Calculated properties

crystal  space group  system  functional  remark  result
Hg2ZnCd3S2Se4  P1  -  r²SCAN  -  B_0 56 GPa
FeMnPtPd2Ni3  Pm  -  HSE06  doubtful: the cell isn't fully relaxed  magnetic moment per atom 1.40 μB per atom
Zr3Co2In3  P31m  Zr_Co^×, supercell size: 24 atoms, reference: pure elements  PET-OMat-S (machine-learned potential)  -  E_f 2.21 eV
TiNb4C4  I4/m  Si substituting for C, 1 in 16  HISS  -  density of states N(E) averaged over approximately E_F ± 0.4 eV 0.273 states/eV per atom
AgAu3Hg4Se3S  P1  -  PBEsol  -  mean atomic volume 25.1 Å^3/atom
Nb2WMo  Fm-3m  (110) surface, 6.8 Å film  BEEF-vdW  -  density of states N(E) averaged over approximately E_F ± 0.2 eV 1.131 states/eV per atom
Pb2Cd2Sn4Te3S5  Cm  -  HSE06  doubtful: it includes the strain energy of another functional's geometry  E_form -0.38 eV per atom
Hf3Co  Pm-3n  -  PBEsol+DMFT  -  largest paramagnetic-state d-shell local moment at long times 0.228 Bohr magnetons; maximum instantaneous local moment of a d shell 1.525 Bohr magnetons; quasiparticle mass enhancement 1.152
tellurium (Te)  Pm-3m  (111) surface, slab thickness = 10.9 Å  r²SCAN+D3(BJ)+SOC  -  density of states N(E) averaged over approximately E_F ± 0.2 eV 0.423 states/eV per atom
RbNaO  P4/nmm  -  HSE06  -  calculated maximum gap around the Fermi energy 3.681 eV; calculated highest occupied to lowest unoccupied eigenvalue gap 3.681 eV
ZrAg2  I4/mmm  (100) surface, slab thickness = 3.5 Å  r²SCAN  -  mean nearest-neighbor separation 2.811 Å; slab thickness between the outermost nuclei 1.615 Å; closest atom–atom distance 2.810 Å
ZrTa2Ir9  P4/mmm  Ir_Ta^×, supercell size: 24 atoms, reference: pure elements  OFR2  doubtful: it includes the strain energy of another functional's geometry  E_f 3.71 eV